Simulation summary

Calculations on the Al$_9$NbTi$_2$ (001) surface (#71) (t$_{film}$ = 11.5 Å) with HSE06 hybrid DFT yield a calculated band gap of 0.00 eV.
With HSE06 hybrid DFT, we obtain for the PdIr$_4$Nb$_5$ (101) surface (#123) (t$_{film}$ = 8.4 Å) a work function of 4.00 eV.